PW6B95-D3(BJ)//ωB97X-D3(BJ) predicts that the product complex of the gas-phase protolysis IrF6 + CH3CH2OH → Ir(CH3CH2O)F5 + HF (quartet) (remark: not checked against measurements; strong spin-orbit coupling is left out) has an enthalpy relative to the separated reactants at 298 K of -96.4 kJ mol⁻¹.

rev-vdW-DF2 predicts that HCOO on Cl-precovered Ru(0001) (5.9 Cl/nm²) (slab area 1.02 × 10⁻¹⁴ cm² per cell) (remark: this method missed its lab check on clean surfaces) has a formation energy relative to H₂O(g), CH₄(g) and H₂(g) of 0.88 eV and a ΔΔE_ads vs. clean surface (positive = weaker binding) of 0.21 eV.

PBEsol ΔSCF on r2SCAN+rVV10 geometries gives a Mo atom (bonded to 6 F, and to O of the surface) of intact adsorbed MoF6 on hydroxylated hexagonal La2O3(0001), with 10.0 OH per nm² (coverage 0.83 per nm²) (remark: not checked against measurements; one of several forms of this termination; the surface is metastable, as it has a lower form; a bond of the surface opens; a little less sure, as it converged slowly; less sure for a transition metal in a compound) a XPS chemical shift of Mo 3d5/2 vs. Mo bonded to 6 F in MoF₆(g) of -6.05 eV.

r2SCAN+rVV10//rev-vdW-DF2 predicts that the reaction of Al(N(CH₃)₂)3* with NiCl₂* to form Al(N(CH₃)₂)3Cl* and NiCl* on Al-terminated Ni₂Al₃(10-11) (remark: this method puts whole depositions too far uphill) has a reaction energy relative to isolated adsorbed species, without coadsorbate interactions of 0.12 eV.

HSE06 on r2SCAN geometries gives an O atom (bonded to 4 Zn at 1.95 to 2.05 Å) in amorphous multicomponent oxide with In, Ga and Zn cations in a mole ratio of 2:1:3 (quenched, defect-free, sample ID 7) (remark: such values missed their lab check; a learned potential made the glass) a ¹⁷O QCC (C_Q) of 2.04 MHz.

PBEsol gives cleavage fracture on a (0001) plane decorated with Ir_Co substitutional defects in Co in P6₃/mmc, no. 194 (Ir areal density 4.78 nm⁻², i.e. 1 per 4 in-plane primitive cells, uncharged cell, interlayer spacing 1.98 Å at the cut) (remark: not checked against measurements) a relaxed cleavage energy (sum over both faces) of 4.89 J/m2.

PBEsol gives a periodic (110) heterostructure of alternating BaTiO₃ and BaSnO₃ perovskite layers (3 and 1 cation planes in turn, stress-free, space group Pmm2, pseudocubic axes a ≤ b) (remark: the same calculation in r2SCAN+rVV10 missed its lab check; the cell is polar, so this may be a frozen ferroelectric's response) a soft-mode frequency (E ∥ a) of 74 cm-1, a soft-mode frequency ωs in the b direction of 74 cm-1, a wavenumber of the soft transverse optical phonon polarised along c of 139 cm-1, a relative contribution of the soft mode to the lattice dielectric constant along a of 0.30, a relative contribution of the soft mode to the lattice dielectric constant along b of 0.30 and a fraction of the c-axis ionic permittivity due to the soft mode of 0.19.

PBEsol ΔSCF on r2SCAN+rVV10 geometries predicts that a C atom (in C6H16HfN2; bonded to 3 H and C; one of 2 alike) of the adsorbed product of the step O-H* + O-Hf(NEtMe)3* → (O)2Hf(NEtMe)2* + HNEtMe (earlier: Hf(NEtMe)4 binds at O-H and loses NEtMe as HNEtMe) on amorphous HfO2 with 6.7 OH per nm² (coverage 0.84 per nm²) (remark: its lab check passed, but had no case like this; one small patch, and a learned potential made the glass; the product may have lower forms) has a C 1s core ionization energy (relative to the vacuum level of the surface with no adsorbate, calibrated using one experimental peak) of 289.26 eV.

optB88-vdW//rev-vdW-DF2 predicts that the decomposition of AlH(CH₃)₂* to AlH(CH₃)* + CH₃* on Cl-covered Al/Ir-terminated IrAl(110) at 7.8 Cl/nm² (slab area 1.02 × 10⁻¹⁴ cm² per cell) (remark: the same calculation in rev-vdW-DF2 missed its lab check on clean surfaces' barriers; the saddle has no imaginary mode on a rigid slab; the surface itself rearranges; the layer rearranges into a higher form than its reference, and a lower one may exist; the barrier may be too low, as DFT didn't follow the whole path; it binds differently on the clean surface) has a ΔEa,app (covered − clean), with gas-phase reference states of 1.38 eV.

HSE06 ΔSCF on r2SCAN+rVV10 geometries gives a surface Ge atom (bonded to 3 Ge, and to N of the adsorbate; 0.7 Å below the adsorbate-free surface's top heavy atom) beside intact adsorbed NH3 on clean (100) surface of germanium with p(2×2) ordering of buckled dimers (areal coverage of 0.78 per square nanometer) (remark: a 3p hole stands in for the 3d one) a Ge 3d5/2 core ionization energy (relative to the vacuum level of the surface with no adsorbate, calibrated using one experimental peak) of 34.31 eV and a germanium 3d5/2 core-electron binding energy shift (ΔCEBE) from the same level in the substrate of 0.49 eV.

HSE06 predicts that a nearest-neighbor Cl_O–Oᵢ pair in m-ZrO₂ (charge -2, spin 1/2, on the O site with 3 Zr at a mean 2.09 Å, about C1 symmetry, nucleus: Zr with 6 O at 2.11 to 2.28 Å and 1 Cl at 2.48 Å, with the most spin) (remark: not checked against measurements) has a quadrupolar coupling constant of ⁹¹Zr of -27.8 MHz and an asymmetry parameter of the electric-field-gradient (EFG) tensor of 0.77.

DD-RSH-CAM gives the Tiᵢ defect in zircon (ZrSiO₄) (remark: a lower state may be missing; a further charge may be stable; this method missed its lab check) a most positive stable charge of 4 e.

one-shot HSE06 on r2SCAN+rVV10 orbitals and geometries predicts that a freestanding (11-20)-oriented film of wurtzite GaN (P63mc, 10 cation layers thick) (after adsorption of 3 H₂O per 29 Å² on each of the two surfaces) (remark: not checked against measurements; sensitive to the arrangement of H) has a shift in bulk-based ionization potential from the bare-slab value (averaged over both surfaces) of -0.39 eV.

HISS gives the Os_Ti defect in tetragonal SrTiO₃ in I4/mcm, no. 140 (total magnetization (μB): 3 for q = +1, 2 for q = 0) (remark: depends on the cell's size; may include a distortion of the host itself; such values missed their lab check) a relaxation energy in charge state +1, from the equilibrium geometry of charge state 0 of 0.97 eV, a Huang–Rhys factor S for relaxation in charge state +1 from the geometry of charge state 0 of 16, an effective vibrational energy ħΩ of the charge +1 state along the +1/0 configuration coordinate of 52 meV, a relaxation energy in charge state 0, from the equilibrium geometry of charge state +1 of 0.96 eV, a Huang–Rhys factor S for relaxation in charge state 0 from the geometry of charge state +1 of 15 and an effective vibrational energy ħΩ of the charge 0 state along the +1/0 configuration coordinate of 53 meV.

r2SCAN gives interstitial Ni in amorphous Zn₂SiO₄ (mean over the most stable site of each cell) (remark: not checked against measurements; a learned potential made the glass; charge or spin leaves the guest in some cells) a (+/0) defect level above the top of the valence band of 2.34 eV and a (0/-) defect level above the top of the valence band of 2.84 eV.

PBEsol predicts that bismuth- and potassium-codoped perovskite BaZrO₃, 1 Bi and 1 K for Ba per 8 formula units (Pm-symmetry configuration, lowest in energy of those found, stress σ = 0, pseudocubic directions with c ≥ b ≥ a) (remark: the same calculation in r2SCAN+rVV10 missed its lab check; the cell is polar, so this may be a frozen ferroelectric's response) has a soft-mode frequency (E ∥ a) of 127 cm-1, a soft-mode frequency ωs in the b direction of 128 cm-1, a wavenumber of the soft transverse optical phonon polarised along c of 198 cm-1, a relative contribution of the soft mode to the lattice dielectric constant along a of 0.10, a relative contribution of the soft mode to the lattice dielectric constant along b of 0.11 and a fraction of the c-axis ionic permittivity due to the soft mode of 0.11.

rev-vdW-DF2 predicts that the band of the wag of GeH2 bonded to two Ge (one mode per cell) at the reacting site after the step Ge2H6(g) → Ge2H5* + H* (at the two atoms of one dimer (bare Ge and bare Ge)) on otherwise H-covered Si(001)-2×1 (2.4 nm² cell) (remark: the product may have lower forms) has a vibrational frequency in the harmonic approximation of 582 cm-1.

PBEsol predicts that the band of the Si-O stretch of OH bonded to Hf and Si (mixed with the torsion of OH bonded to Si; 2 modes per cell) at the reacting site before the step Hf-O-H* + SiH(NMe2)3 → Hf-O-SiH(NMe2)2* + HNMe2 (earlier: HfCl4 binds at O-H and loses Cl as HCl, then H2O replaces the grafted group's Cl with OH, releasing HCl (three times)) on α-cristobalite SiO₂(101) slab bearing 4.9 single silanols (≡Si-OH) per square nanometer of surface (computational cell 1.6 nm² in area) (remark: such values missed their lab check in r2SCAN+rVV10) has a harmonic freq. (intensity-weighted avg.) of 845 cm-1.

RPBE//r2SCAN+rVV10 gives the reaction 1/2 F2(g) → F(surface) on C54-TiSi₂(001), restructured from the clean surface, after adsorbing 7.7 F per nm² (periodic surface cell, 1.57 nm² in area) (remark: not checked against measurements; a rebuilt layer, which a real surface needn't reach) a coverage-averaged reaction energy, 0 → this coverage of -3.87 eV and a mean ΔE_rxn from 5.1 nm⁻² up to this coverage of -3.25 eV.

ωB97M-V/SMD//B3LYP-D4 gives the HF₂⁻/NH₄⁺ etching of the Si-H bond of the SiH₂(GeH₃)-H cluster (model for SiGe) in water (3 extra explicit H2O, [preassociated etchant] = 1 M, associative mechanism) (remark: this method missed its lab check) a Gibbs energy change ΔG for forming the prereaction complex from the separated reactants at 25 °C of 28.3 kJ mol⁻¹, a G_rel of the 1st TS (Si–F formation with 2-fold H transfer, 25 °C, separated reactants as reference) of 75.4 kJ mol⁻¹, a relative Gibbs energy of the intermediate adduct (25 °C, separated reactants taken as zero) of 61.1 kJ mol⁻¹, a Gibbs energy change from the separated reactants to transition state 2 (Si–H bond scission accompanied by hydrogen transfer) at 25 °C of 76.9 kJ mol⁻¹ and a ΔG of the product complex vs. separated reactants (25 °C) of -55.9 kJ mol⁻¹.

G0W0@ωB97X-D3(BJ)//ωB97X-D3(BJ) gives gaseous Rh(O2CH)2 (name: bis(formato)rhodium) (remark: not checked against measurements) an IE of occupied level 7, numbered from the top with degenerate levels merged of 12.3 eV, an IE of occupied level 8, numbered from the top with degenerate levels merged of 12.6 eV, an IE of occupied level 9, numbered from the top with degenerate levels merged of 12.8 eV, an IE of occupied level 10, numbered from the top with degenerate levels merged of 13.4 eV, an IE of occupied level 11, numbered from the top with degenerate levels merged of 13.7 eV and an IE of occupied level 12, numbered from the top with degenerate levels merged of 15.9 eV.

r2SCAN predicts that an O atom (bonded to 3 In and 1 Ga; 3.61 Å from the defect) at interstitial H (charge -1; as a hydroxyl; nearest metals In at 2.5 Å, In at 2.6 Å, Zn at 2.6 Å, Zn at 2.7 Å and Zn at 2.7 Å) in amorphous multicomponent oxide with In, Ga and Zn cations in a mole ratio of 3:1:2 (remark: not checked against measurements; a learned potential made the glass; metals trap two of the electrons, and in HSE06 such forms are almost never as stable as charge +1; includes a lasting rearrangement of the glass; without the cell's charged background, about 0.2 eV higher per unit of positive charge; with the core hole its sign may differ) has an O 1s XPS binding energy shift (initial-state approximation) referenced to the mean of all O sites in the defect-free film of -0.50 eV and an O 1s binding energy shift in the initial-state approximation, relative to the same atom without the defect of -0.12 eV.

LAK on r2SCAN geometries gives a Ga atom (bonded to 4 O; 3.80 Å from the defect) at an O vacancy (charge 0; the missing O was bonded to 3 Ga; nearest metals Ga at 1.5 Å, Ga at 1.7 Å, Ga at 2.5 Å, Ga at 3.3 Å and Ga at 3.5 Å) in amorphous In-Ga-Zn oxide (In:Ga:Zn = 1:4:1) (remark: such values missed their lab check; a learned potential made the glass) a ⁷¹Ga NMR quadrupolar coupling parameter C_Q of -13.8 MHz.

ωB97M-V//ωB97X-D3(BJ) gives the gas-phase conversion of Hf(NH₂)₃F to Hf(NH₂)₄ via protonolysis by NH₃ with release of HF (remark: this method missed its lab check on transition metals' reaction enthalpies) an enthalpy change of the reaction at 298 K of 122.5 kJ mol⁻¹, a ΔG of reaction at 100 °C and 1 bar of 122.6 kJ mol⁻¹, a ΔG of reaction at 200 °C and 1 bar of 122.5 kJ mol⁻¹, a ΔG of reaction at 300 °C and 1 bar of 122.0 kJ mol⁻¹ and a ΔG of reaction at 400 °C and 1 bar of 121.5 kJ mol⁻¹.